PW6B95-D3(BJ)//ωB97X-D3(BJ) run on gas-phase silylation Ir(cod)Cp + SiH4 → Ir(SiH3)(cod) + CpH, cod: 1,5-cyclooctadiene (remark: not checked against measurements) finished: ΔH_r(T = 298 K) = 196.5 kJ/mol
DFT-r2SCAN run on Al3Ru2 (I4/mmm), Mo dopant on a Ru site, rich limits set by the pure elements or spontaneous vacancies, ignoring other compounds (remark: not checked against measurements) finished: heat of solution of bulk molybdenum at the Ru-rich limit = 2.06 eV, heat of solution of bulk molybdenum at the Al-rich limit = 0.15 eV
PBEsol on r2SCAN geometries run on dinickel silicide (Pnma), Pd in solid solution, rich limits set by the pure elements or spontaneous vacancies, ignoring other compounds (remark: the same calculation in r2SCAN missed its lab check) finished: equilibrium activation energy for diffusion by the Ni vacancy mechanism, relative to its most stable site (Ni-rich limit) = 2.54 eV, activation energy for Ni-vacancy-mediated diffusion at equilibrium under Si-rich conditions, referenced to the most stable site = 1.58 eV
optB88-vdW//rev-vdW-DF2 run on reaction AlH(dmap)* → AlH* + dmap* on Al/Cu-terminated θ-CuAl2(101), dmap: 1-dimethylamino-2-propoxide (remark: the same calculation in rev-vdW-DF2 missed its lab check; the surface itself rearranges; DFT didn't follow the whole path) finished: intrinsic activation energy of the surface step, from the adsorbed reactant = 1.10 eV
DFT-r2SCAN run on A-type lanthanum sesquioxide, O–O defect pair (O_{i}–O_{i}), charge -2, at a 6-fold site of O, C1 symmetry, atom: the defect's O nearest to La, with 6 La and 6 O as neighbours finished: maximum eigenvalue of the atom's 3×3 on-site Hessian block (all other atoms frozen) = 9.09 eV/Å², middle eigenvalue of the on-site force-constant matrix with all other atoms held fixed = 8.45 eV/Å², on-site force constant along the softest direction (all other atoms fixed) = 5.70 eV/Å²
G0W0@ωB97X-D3(BJ)//ωB97X-D3(BJ) run on gaseous AlCl2(dmp), name: dichloro(3-dimethylaminopropyl)aluminium (remark: not checked against measurements) finished: ionization energy of occupied level 14, counted from the highest, degenerate levels grouped = 15.8 eV, ionization energy of occupied level 15, counted from the highest, degenerate levels grouped = 16.6 eV, ionization energy of occupied level 16, counted from the highest, degenerate levels grouped = 17.4 eV, ionization energy of occupied level 17, counted from the highest, degenerate levels grouped = 17.8 eV, ionization energy of occupied level 18, counted from the highest, degenerate levels grouped = 19.4 eV, ionization energy of occupied level 19, counted from the highest, degenerate levels grouped = 21.2 eV
DFT-r2SCAN run on wurtzite ZnS with 16.7% Cd on the cation sublattice, stress-free, one quasi-random Zn40Cd8S48 cell (remark: not checked against measurements) finished: piezoelectric coupling coefficient k_t^2 = 0.5 %
DFT-HSE06 run on α-aluminum(III) oxide (R-3c), N–Si defect pair (N_{O}–Si_{Al}), charge -1, spin 1/2, about C1 symmetry, nucleus: Al with 5 O at 1.87 to 2.01 Å and 1 N at 1.92 Å, 3.25 Å from the atom with the most spin (remark: this charge is never the stable one) finished: ²⁷Al quadrupolar coupling constant = -7.38 MHz, asymmetry parameter of the electric-field-gradient (EFG) tensor = 0.23, Voronoi spin population of the atom = 0.005 electrons, s-orbital spin population in the atom's PAW sphere = 0.002 electrons, N_p↑ − N_p↓ in the atom's PAW sphere = 0.002 electrons, d-projected spin magnetization within the atom's PAW sphere = 0.001 electrons
HSE06-D3(BJ)//r2SCAN+rVV10 run on α-cristobalite SiO2(101) surface with 4.9 single silanol groups/nm², reaction O-H* + O-SiH3* → (O)2SiH2* + H2 (later ligand exchange; following O-H* + SiH3(NiPr2) → O-SiH3* + HNiPr2; the grafted Si is bonded to one O of the surface), 1.63 nm² cell (remark: r2SCAN+rVV10 missed its lab check on barriers) finished: activation energy E_a = 1.73 eV, reverse barrier from the adsorbed products = 2.33 eV
rev-vdW-DF2 run on N2H4* → NH2NH* + H* on Ir(111) with 2.5 Me-amd per nm², 1.61 nm² cell, Me-amd: N,N'-dimethylacetamidinate (remark: not checked against measurements) finished: reaction energy E_rxn, non-interacting separate adsorbates = -0.20 eV
DLPNO-CCSD(T)/CBS//B3LYP-D4 plus ωB97M-V/SMD solvation run on the aqueous cleavage of the Al-N bond of Al(OH)2(H2O)-NH2 (a cluster model of AlN) by acid hydrolysis with H3O⁺, 3 further explicit waters, etchant at 1 mol/L, hydrolysis (remark: this method missed its lab check; the metal has fewer neighbors than in many solids, so may react far more easily than its film; the metal may hold too few waters; ωB97M-V's barriers on metals are below measured ones) finished: ΔG‡ at 25 °C (maximum rise in G from the reactants or any prior minimum) = 40.5 kJ/mol, log10 of the Eyring rate constant per bond (s⁻¹) at 25 °C and 1 M etchant = 5.7
rev-vdW-DF2 run on bare (111)-oriented aluminum surface, ordered monolayer of the thiol C12H10S (R-SH → RS* + ½ H2, R = biphenyl-4-yl), 4.15 molecules per nm², 2 per cell finished: average number of bonds formed with the substrate = 2 per molecule, average adsorbate–substrate bond length d(S–Al) = 2.47 Å
transition-state theory with Eckart tunneling on CCSD(T)//ωB97X-D3(BJ) run on gas-phase insertion pathway from VOCl3 + SiF2 to VO(SiClF2)Cl2 (remark: the same calculation in ωB97M-V missed its lab check on rates; may be far slower at low pressure; its basis overbinds saddles with such heavy atoms, so the barrier is probably too low) finished: base-10 logarithm of the limiting high-pressure rate constant k_∞ in cm³ molecule⁻¹ s⁻¹ at 100 °C = -16.2, base-10 logarithm of the limiting high-pressure rate constant k_∞ in cm³ molecule⁻¹ s⁻¹ at 200 °C = -15.8, base-10 logarithm of the limiting high-pressure rate constant k_∞ in cm³ molecule⁻¹ s⁻¹ at 300 °C = -15.5, base-10 logarithm of the limiting high-pressure rate constant k_∞ in cm³ molecule⁻¹ s⁻¹ at 400 °C = -15.2
r2SCAN on HSE06 geometries run on monoclinic HfO2 (P21/c), Sn on Hf's site next to interstitial Cu, charge +2, spin 1/2, about C1 symmetry, nucleus: Hf with 7 O at 2.05 to 2.21 Å, 2.96 Å from the atom with the most spin finished: Voronoi spin population of the atom = -0.003 electrons
ωB97M-V without VV10//ωB97X-D3(BJ) run on gaseous La(NH2)(NEtMe)2, name: amidobis(ethylmethylamido)lanthanum finished: μ = 0.36 D
DD-r2SCAN + one-dimensional multiphonon theory with HSE06 coupling run on diamond cubic Si (Fd-3m), As on Si's site next to Sb on Si's site, net spin 0 μB at charge +2 and 1 μB at charge +1 (remark: the pair isn't bound at some charges; other routes probably dominate; such values missed their lab check badly, and real capture can be far faster) finished: hole capture cross-section σ_p at room temperature via direct multiphonon emission, defect charge q = +1 before capture = 1.2e-24 cm²
DFT-PBEsol run on diffusion of the pair of substitutional Cl and a vacancy on Ni sites along the (110) twin boundary in MnP-type NiSi (remark: not checked against measurements; may depend on the cell's width; the defect's lowest form includes an antisite, and might come apart) finished: point-defect segregation energy from bulk NiSi (negative if exothermic) = -0.87 eV
rev-vdW-DF2 run on Ru(CH3C(O)CHC(CH2)O)(acac)(CO)2 adsorbed on Al/Ru-terminated RuAl(110), acac: acetylacetonate finished: shortest adsorbate-surface Ru-Ru bond length = 2.60 Å, shortest Ru–Al bond length between adsorbate and surface = 3.04 Å, shortest C–Ru bond length between adsorbate and surface = 1.99 Å, shortest O–Al bond length between adsorbate and surface = 1.85 Å, shortest O–Ru bond length between adsorbate and surface = 2.19 Å, shortest C–Al bond length between adsorbate and surface = 2.54 Å
B3LYP-D4/C-PCM run on IM2 in aqueous acid hydrolysis (H3O⁺) of the Si–O bond of the SiO2 model cluster Si(OH)2F–OSi(OH)3, 4 further explicit waters, etchant at 1 mol/L, associative path; at this point: adduct finished: d(Si–O) for the bond to the leaving group = 1.723 Å
DFT-HSE06 run on hafnium zirconate (Pc), C–Ti defect pair (C_{O}–Ti_{Hf}), polar orthorhombic phase, Hf and Zr in alternate (001) planes, charge -1, spin 1/2, on the O site with 2 Hf and 1 Zr at a mean 2.11 Å, about C1 symmetry, nucleus: Zr with 6 O at 2.03 to 2.32 Å and 1 C at 2.27 Å, 2.27 Å from the atom with the most spin (remark: this charge is never the stable one) finished: Voronoi spin population of the atom = 0.012 electrons, N_p↑ − N_p↓ in the atom's PAW sphere = 0.001 electrons, d-projected spin magnetization within the atom's PAW sphere = 0.005 electrons, f-orbital spin population in the atom's PAW sphere = 0.001 electrons
LAK on r2SCAN geometries run on amorphous Ga-Zn mixed oxide with a molar Ga-to-Zn ratio of 1:2, O atom (bonded to 4 Zn; 2.47 Å from the defect) at an O vacancy holding two H (charge 0; as two H on metals; the missing O was bonded to 1 Ga and 3 Zn; nearest metals Zn at 2.0 Å, Ga at 2.2 Å, Zn at 2.3 Å, Zn at 2.3 Å and Ga at 3.3 Å) (remark: such values missed their lab check; a learned potential made the glass) finished: nuclear quadrupole coupling constant C_Q of ¹⁷O = -1.46 MHz
DFT-r2SCAN run on wurtzite beryllium monoxide (P6_3mc), H interstitial, net spin 0 μB at charge +1 and 1 μB at charge 0, in a metastable form at charge 0 (remark: one charge is never the lowest (negative U); from an extrapolated curve; such values missed their lab check) finished: ΔE_rel at q = 0, initial geometry q = +1 = 3.02 eV, mean number of phonons emitted (Huang–Rhys factor) on relaxing in charge state 0 from the charge +1 geometry = 35
PBE0-D3(BJ)//ωB97X-D3(BJ) run on gas-phase dissociative electron attachment e⁻ + Sc(SMe)3 → Sc(SMe)2⁻ (rearranged) + SMe (remark: not checked against measurements) finished: thermochemical threshold at 0 K = 2.80 eV
RPBE//rev-vdW-DF2 run on SiH2I adsorbed on Si-terminated IrSi(011) (axes b < a < c) precovered with 8.9 Cl per nm², 1.57 nm² cell (remark: the same calculation in rev-vdW-DF2 missed its lab check on clean surfaces) finished: E_f [SiH4(g)/HI(g)/H2(g) reference] = -0.46 eV
r2SCAN+rVV10 run on a shorted capacitor of polar (Pca21) Hf0.5Zr0.5O2 (001) between Cr(110) electrodes, 8 cation planes thick, ordered alloy, bcc Cr strained to fit the film, abrupt single-domain model, polarization counted from cubic fluorite, at the interface that the polarization points toward (remark: not checked against measurements; the electrode is strained by up to 5.4%) finished: interfacial O–Cr contact density (O in the film, Cr in the electrode) = 11.4 per nm², min. contact length (film O to electrode Cr) = 1.94 Å, average contact length d_avg from oxygen in the film to chromium in the electrode = 2.02 Å, interfacial Zr–Cr contact density (Zr in the film, Cr in the electrode) = 20.2 per nm², min. contact length (film Zr to electrode Cr) = 2.69 Å, average contact length d_avg from zirconium in the film to chromium in the electrode = 3.16 Å
DFT-r2SCAN run on amorphous phase of In-Ga-Zn-O with 1:3:2 cation stoichiometry, Zn atom (bonded to 4 O; 2.89 Å from the defect) at interstitial H (charge +1; as a hydroxyl; nearest metals Ga at 2.3 Å, Ga at 2.4 Å, Zn at 2.5 Å, Zn at 2.9 Å and Ga at 3.1 Å) (remark: such values missed their lab check; a learned potential made the glass; includes a lasting rearrangement of the glass) finished: ⁶⁷Zn NQCC (C_Q) = 14.8 MHz, EFG tensor asymmetry = 0.83
DFT-r2SCAN run on amorphous Ga-Zn mixed oxide with a molar Ga-to-Zn ratio of 1:5, Zn atom (bonded to 4 O; 3.33 Å from the defect) at an O vacancy holding one H (charge -1; as H on metal; the missing O was bonded to 1 Ga and 2 Zn; nearest metals Ga at 1.5 Å, Zn at 1.5 Å, Zn at 1.9 Å, Zn at 3.1 Å and Zn at 3.2 Å) (remark: not checked against measurements; a learned potential made the glass; it may ionize in a larger cell; metals trap two of the electrons, and in HSE06 such forms are almost never as stable as charge +1; without the cell's charged background, about 0.2 eV higher per unit of positive charge; with the core hole its sign may differ) finished: initial-state Zn 1s core-level binding energy shift relative to the Zn average in the defect-free film = 0.19 eV, Zn 1s binding energy shift in the initial-state approximation, relative to the same atom without the defect = 0.22 eV
PBEsol on HSE06 geometries run on h-boron nitride (P6_3/mmc), C–N defect pair (C_{B}–N_{B}), at the measured lattice, charge 0, spin 1/2, about C1 symmetry, nucleus: C with 3 N at 1.28 to 1.42 Å, part of the defect, 2.89 Å from the atom with the most spin finished: ¹³C Fermi contact term a = 5.31 MHz, b(¹³C) (where A∥ = a + 2b) = 4.41 MHz, Voronoi spin population of the atom = 0.040 electrons
HISS run on interstitial H in amorphous In2O3 (in cells of 150 atoms), 150-atom sample no. 4, Fermi level at the conduction band minimum, against ½H2 (remark: a learned potential made the glass; not checked against measurements; includes a lasting rearrangement of the glass) finished: formation energy at the energetically preferred site for a hydroxyl beside a pair of trapped electrons, net charge -1 = -0.31 eV
CCSD(T)//ωB97X-D3(BJ) run on gas-phase dissociative ionization e⁻ + Pd(allyl)2 → Pd(allyl) + allyl⁺ + 2 e⁻ (remark: not checked against measurements) finished: thermochemical threshold at 0 K = 11.35 eV
PBE0-D3(BJ)//ωB97X-D3(BJ) run on gas-phase reaction Ru(cyclo[CHCHCHCHN])(EtCp) + SiF(OSiH3)3 → Ru(cyclo[CHCHCHCHN])F + Si(OSiH3)3(cyclo[C(CH2CH3)CHCHCHCH]), second reactant: a molecular model of a fluoride; surface modeled: silica (remark: not checked against measurements) finished: ΔH_r(T = 298 K) = 388.7 kJ/mol
HISS + transition-state theory with a kT/h prefactor run on Ge dangling bond bonded to two Si atoms and one Ge atom near the interface between SiO2 and fully relaxed Si0.5Ge0.5(001), 0.9 Å into the Si0.5Ge0.5 from interface 1, total charge -1, reaction: Ge-H + H in a bond of the channel → bare Ge + H2 (remark: one path at one site in one model; the bonds that change differ from those named; the same calculation in HSE06 missed its lab check) finished: order of magnitude, log10(k/s⁻¹), of the forward rate with zero-point vibrational energy correction at 125 °C = 6.3, order of magnitude, log10(k/s⁻¹), of the forward rate with zero-point vibrational energy correction at 400 °C = 9.2, log10 of the reverse-reaction rate per second with zero-point vibrational energy correction, 125 °C = 8.2, log10 of the reverse-reaction rate per second with zero-point vibrational energy correction, 400 °C = 10.3